Computed values

Calculations on LiBaLaWO6 (R3) with r²SCAN yield an atomic volume of 13 A^3/atom.